compound & space group & case & functional & remark & result \\
\hline
RbLiPbF6 & P312 & - & PET-MAD-S 1.6 (machine-learned potential) & - & volume per atom 17.7 Å³ per atom \\
NbV2Sb (niobium vanadium antimonide) & Ama2 & - & DFT-HSE06 & without LO-TO splitting & highest-frequency Γ mode without LO–TO splitting 279 cm⁻¹ \\
LaZn4 & Cmcm & +3.6% shear strain between [001] and [100] & DFT-r2SCAN & - & average nearest-neighbor distance ⟨dNN⟩ 2.649 Å; shortest bond length from Zn to its first coordination sphere 2.480 Å; distance from Zn to its farthest first-shell neighbor 3.018 Å \\
SrP2PtO6 & R-3 & with the lattice vectors of SrB2PtO6 & DFT-PBEsol & - & photon energy at which the absorption coefficient reaches 10 μm⁻¹ 2.701 eV; R at 589 nm 18.67 %; refractive index at 589 nm 2.487; extinction coefficient at 589 nm 0.270; refractive index at 193 nm 2.115; extinction coefficient at 193 nm 1.030 \\